Calculated properties

| Formula | System | Functional | Remark | Result |
|---|---|---|---|---|
| adsorbed CH2CCC on Ni/Si-terminated NiSi(111) | - | rev-vdW-DF2 | - | minimum adsorbate–surface C–Si distance 1.87 Å; minimum adsorbate–surface C–Ni distance 2.08 Å; length of the longest C-C bond within the adsorbed species 1.48 Å; d(C–H) in the adsorbate 1.09 Å |
| Cp adsorbed on Si-terminated hexagonal MoSi2(10-11) | - | rev-vdW-DF2 | - | minimum adsorbate–surface C–Si distance 1.99 Å; length of the longest C-C bond within the adsorbed species 1.51 Å |
| CH3 on bare CoSi2(111) terminated by a Si-Co-Si trilayer | not dissociated, surface concentration 0.91E14 cm-2 | vdW-DF2 | - | shortest C-Si bond length between adsorbate and surface 1.92 Å |
| Ti(cyclo[CCHCHCHCH])Cl3 adsorbed on Si-terminated C54-TiSi2(111) | - | rev-vdW-DF2 | - | minimum adsorbate–surface C–Si distance 1.88 Å; minimum adsorbate–surface Cl–Ti distance 2.80 Å; longest Ti-C bond length in the adsorbate 2.38 Å; length of the longest C-C bond within the adsorbed species 1.44 Å; longest Ti-Cl bond length in the adsorbate 2.32 Å |
| CH3CHCH3 adsorbed on the (111) facet of NiSi2 with Si as the terminating layer | - | rev-vdW-DF2 | - | minimum adsorbate–surface C–Si distance 1.93 Å; d_C–C of the adsorbed species 1.53 Å |
| C2 adsorbate on the Co/Si-terminated CoSi(100) slab with a pre-existing Si adlayer of 15.4 atoms nm⁻² | surface cell area 1.17 nm² | rev-vdW-DF2 | the surface itself rearranges | minimum adsorbate–surface C–Si distance 1.83 Å; d_C–C of the adsorbed species 1.45 Å |
| CH3CH adsorbed on Si-terminated Mo3Si(110) | - | rev-vdW-DF2 | - | minimum adsorbate–surface C–Si distance 1.90 Å; minimum adsorbate–surface C–Mo distance 2.21 Å; d(C–H) in the adsorbate 1.10 Å; d_C–C of the adsorbed species 1.52 Å |
| CN adsorbed on Si-terminated PtSi(011) (axes b < a < c) | - | rev-vdW-DF2 | - | minimum adsorbate–surface C–Si distance 1.84 Å; d(C–N) in the adsorbate 1.17 Å |